DFT results

ZnTe (F-43m) by r²SCAN => net magnetic moment μ 0.00 μ_B/atom